Simulation summary

r2SCAN gives vanadium replacing Zn in zincite (ZnO) (defect charge of +3) (remark: such values missed their lab check, which had only other elements) an initial-state Zn 2p BE shift vs. the perfect crystal (avg. of 11 atoms, 3.3 Å from defect center) of 1.60 eV.
r2SCAN gives a defect pair of Zn on the Ga site and an O vacancy (Zn(Ga)–V(O)) in InGaZnO4 (P2/m) (row-ordered Ga/Zn, charge state +1, at the O site coordinated by 2 Ga (1.88–2.15 Å) and 2 Zn (1.97 Å)) (remark: such values missed their lab check, which had only other elements) a Zn 2p initial-state CLS (binding-energy scale, perfect-crystal reference) of one atom at a distance of 1.1 Å from the defect centre of 1.00 eV, a Ga 2p initial-state CLS (binding-energy scale, perfect-crystal reference) of one atom at a distance of 2.7 Å from the defect centre of 0.66 eV, an initial-state Zn 2p BE shift vs. the perfect crystal (avg. of 2 atoms, 2.9 Å from defect center) of 1.35 eV, a Zn 2p initial-state CLS (binding-energy scale, perfect-crystal reference) of one atom at a distance of 3.3 Å from the defect centre of 0.27 eV, a Zn 2p initial-state CLS (binding-energy scale, perfect-crystal reference) of one atom at a distance of 3.4 Å from the defect centre of 0.28 eV and an initial-state Zn 2p BE shift vs. the perfect crystal (avg. of 2 atoms, 4.1 Å from defect center) of 0.12 eV.